DFT results

PBEsol on HSE06 bands + SOC predicts that BiGaO2S in P4mm has an electron mobility averaged over all directions at 300 K of 114.1 cm2/V·s, a μ_e,ab (300 K) of 118.4 cm2/V·s, a c-axis electron mobility at 300 K of 105.6 cm2/V·s, a hole mobility at 300 K averaged over x, y and z of 23.29 cm2/V·s, a 300 K ab-plane hole mobility μ_h of 28.12 cm2/V·s and a hole mobility along the c axis at 300 K of 13.62 cm2/V·s.

r2SCAN+rVV10 gives AgMg2AlTe4 in I-42m, #121 (under an applied pressure of 1.5 GPa) a computed direct band gap of 2.437 eV.